Crystal & Symmetry & System & Theory & Remark & Result & experiment \\
\hline
lutetium sulfide (Lu2S3) & R-3m, rhombohedral & - & r2SCAN+D3(BJ) & - & unit-cell edge length a 3.880 Å; cell length c 28.78 Å; mass per unit volume 5.924 g/cm³; average nearest-neighbour interatomic distance 2.616 Å & Lu2S3 (rhombohedral, R-3c): density 6.26 g/cm³ (298 K) \\
Fe3Se3S & R-3m & - & HSE & - & density of states within about 0.4 eV of the Fermi energy 0.245 states/eV per atom; spin polarisation in the vicinity of the Fermi level 97.47 %; largest local magnetic moment (spin contribution) 3.919 μ_B & - \\
Na3NbO8 & I-42m & - & GW (G₀W₀@PBEsol) & - & theoretical energy band gap 5.6 eV & - \\
Na4Y2ScInS8 & C2/m, monoclinic & - & r²SCAN & - & optical transition energy (median) 6.244 eV & - \\
NbRh2Cu3Al2 & P3m1 & - & GGA-PBEsol & - & formation energy from the elements -0.2 eV/atom & - \\
LiNbIrAl & F-43m, cubic & - & PET-OMAD-S (machine-learned potential) & - & VRH shear modulus G 76.57 GPa; Hill Young's modulus EH 198.5 GPa; C11 221.2 GPa; C12 132.9 GPa; C44 110.7 GPa; VRH Poisson's ratio 0.296 & - \\
C12H16Cl2AuN4O2 & P-1, triclinic & - & r²SCAN & doubtful: it includes the strain energy of another functional's geometry & formation energy from the elements -0.2 eV/atom & - \\
Sc3Au2Cu & P-3m1, trigonal & - & OFR2 & doubtful: it includes the strain energy of another functional's geometry & formation energy from the elements -0.6 eV/atom & - \\
Zr2TeSe & P-6m2 & - & AM05 & - & cell volume per atom 21 A^3/atom & - \\
Ca4Zn2N2BiSb & I4/mmm, tetragonal & - & PET-OMAD-S (machine-learned potential) & - & cell volume per atom 20 A^3/atom & - \\
TiNb2WCo2 & I4mm, tetragonal & under biaxial strain of +1.5% in the (001) plane & GGA-PBEsol & - & density of states within about 0.4 eV of the Fermi energy 1.114 states/eV per atom; strain energy 7.885 meV/atom; mean biaxial stress (tension positive) 5.628 GPa & - \\
NbCu3Al & Cmcm, orthorhombic & -1.5% axial strain in the [001] direction & r²SCAN & - & unit-cell edge length a 4.126 Å; length of lattice vector b 15.87 Å; cell length c 4.097 Å; mass per unit volume 7.686 g/cm³; average nearest-neighbour interatomic distance 2.557 Å; shortest Nb–X distance (X in the first shell) 2.626 Å & - \\
TaMoIrRh & Pmmm & - & HSE & - & K0 303 GPa & - \\
Rh4NiPtAl6 & P4/mmm, tetragonal & - & PET-OMat-S (machine-learned potential) & - & min. optical phonon freq. at Γ (imag. as negative) 51.56 cm⁻¹ & - \\
SiSTe & P2/m & - & LDA & - & density of states within about 0.2 eV of the Fermi energy 0.187 states/eV per atom & - \\
YSiTe3 & P-31m, trigonal & - & HSE06+D3 & - & unit-cell edge length a 7.235 Å; cell length c 7.436 Å; mass per unit volume 4.924 g/cm³; average nearest-neighbour interatomic distance 2.587 Å & - \\